Simulation summary

| crystal | symmetry | case | method | WF [eV] |
|---|---|---|---|---|
| orthorhombic NiGe | Pnma | (001) surface, 11.5 Å film | r²SCAN | 4.55 |
| rhombohedral Sc₄PdCu₂Ga(10-10) surface | R-3m | d_slab = 6.6 Å | r²SCAN | 3.39 |
| tetragonal Gd₂CoAl₄Ge₂(101) surface | I4/mmm | d_slab = 8.0 Å | HSE12s | 3.96 |
| monoclinic CoGe₂(100) surface | C2/m | d_slab = 10.8 Å | HSE | 4.63 |
| Ta2Pd3 | I4/mmm | (110) surface, 6.0 Å film | HSEsol | 4.42 |
| rhombohedral Mg₅Y(10-10) surface | R32 | d_slab = 9.6 Å | GGA-PBEsol | 3.32 |
| RuNiSi | - | (001) slab, ca. 10 Å thick, in the ordered crystal's own setting | r²SCAN | 4.75 |
| tetragonal Sc₂Zn₂Sn(100) surface | P4/mbm | d_slab = 6.8 Å | GGA-PBEsol | 3.56 |
| tetragonal PdPtGe(100) surface | P4/nmm | d_slab = 7.7 Å | r²SCAN | 4.78 |
| orthorhombic CaCu₂GaGe(010) surface | Imm2 | d_slab = 12.2 Å | r2SCAN+SOC | 3.70 |
| hexagonal Ti₄CuGaN₂(11-20) surface | P-6m2 | d_slab = 5.9 Å | DFT-LDA | 3.29 |
| ZrSnSe₄ | - | point defect Ga_{Sn} in a sheet, with 16.7% gallium | MVS | 6.67 |
| MgNi2Al | Fm-3m | (110) surface, 4.1 Å film | DFT-LDA | 3.74 |
| β-Mg₂Si(311) surface | - | d_slab = 22.9 Å | GGA-PBEsol | 3.72 |
| orthorhombic Ba₂Pt₃(110) surface | Cmce | d_slab = 9.7 Å | r²SCAN | 2.76 |
| hexagonal LiCaSn(11-20) surface | P-6m2 | d_slab = 7.3 Å | HSE | 3.52 |
| hexagonal YNiIn(10-10) surface | P-62m | d_slab = 19.1 Å | r2SCAN+rVV10 | 3.35 |
| HgSnBi2 | Fm-3m | (110) surface, 10.8 Å film | HISS+SOC | 4.18 |
| cubic PdNiSb(110) surface | F-43m | d_slab = 6.2 Å | DFT-LDA | 5.01 |
| monoclinic Sc₅SbSe₅(100) surface | C2/m | d_slab = 17.3 Å | r²SCAN | 3.72 |
| Ba5ZnIn2 | Pbam | (010) surface, 21.2 Å film | GGA-PBEsol | 2.14 |
| tetragonal ScZn₂Ga₂(100) surface | I4/mmm | d_slab = 7.8 Å | OFR2 | 4.25 |
| tetragonal Pt₃Ni₂Au(110) surface | P4/mmm | d_slab = 3.9 Å | r²SCAN | 5.44 |
| HfZr5C4 | C2/m | (100) surface, 13.9 Å film | r²SCAN | 3.04 |